Computed values

YGe3 in Pm-3m, #221 by TM => theoretical VBM–CBM gap 0.00 eV